First-principles data

reaction Ru(CH2CHCH2)2(cod)* → Ru(cyclo[CCH2CH2CHCHCH2CH2CH])(CH2CHCH2)2* + H* on Ru(0001), cod: 1,5-cyclooctadiene
functional: RPBE//rev-vdW-DF2
remark: this method puts whole depositions too far uphill
reaction energy E<sub>rxn</sub>, non-interacting separate adsorbates: -0.89 eV

the reaction SiCl3OC(CH3)(CHC(CH3)(O))* → acac* + SiCl3* on Si-terminated PtSi(011) (axes b < a < c), acac: acetylacetonate
functional: RPBE//rev-vdW-DF2
remark: not checked against measurements; a lower, chelated state may have been missed
reaction energy E<sub>rxn</sub>, non-interacting separate adsorbates: -0.28 eV

the reaction CH3OH* + O* → CH3O* + OH* on W(110)
functional: optB88-vdW//rev-vdW-DF2
remark: not checked against measurements
reaction energy E<sub>rxn</sub>, non-interacting separate adsorbates: -0.19 eV

dissociation of adsorbed cyclo[CH<sub>2</sub>CH<sub>2</sub>CH<sub>2</sub>CHCH] into cyclo[CH<sub>2</sub>CH<sub>2</sub>CHCHCH]* and H* on Mo(110)
functional: r²SCAN+rVV10//rev-vdW-DF2
remark: not checked against measurements
reaction energy E<sub>rxn</sub>, non-interacting separate adsorbates: -0.32 eV

the reaction Al(CH3CH(CH2)CH3)2(Me-amd)* → Al(CH3CH(CH2)CH3)(Me-amd)* + CH3CH(CH2)CH3* on Al/Co-terminated CoAl(110), Me-amd: N,N'-dimethylacetamidinate
functional: rev-vdW-DF2
remark: this method puts whole depositions too far uphill; the program warned about an electronic state
reaction energy E<sub>rxn</sub>, non-interacting separate adsorbates: -0.54 eV

amorphous Si<sub>2</sub>N<sub>2</sub>O network, reaction Si-O + H2O → Si-OH + H-O of one molecule with one Si-O bond, at one 1.64 Å bond picked as typical, with the attacked Si bonded to 1 O and 3 N, and the leaving O to 2 Si at an angle of 114° to the bond
functional: r²SCAN+rVV10
remark: this method missed its lab check on reaction energies; a learned potential made the glass; other bonds change too; the attacked bond doesn't fully break
E(product) − E(empty glass) − E(free molecule): 1.21 eV

surface reaction Ti(NH)Cl<sub>4</sub>_ads → TiCl<sub>4</sub>_ads + NH_ads at the N/Ti-terminated (100) surface of TiN
functional: rev-vdW-DF2
remark: this method puts whole depositions too far uphill
reaction energy E<sub>rxn</sub>, non-interacting separate adsorbates: 0.31 eV

reaction CH<sub>2</sub>NC(CH<sub>3</sub>)NC* + O* → CHNC(CH<sub>3</sub>)NC* + OH* on the Rh(111) surface
functional: r²SCAN+rVV10//rev-vdW-DF2
remark: not checked against measurements; the slab's lower magnetic state isn't used
reaction energy E<sub>rxn</sub>, non-interacting separate adsorbates: -0.06 eV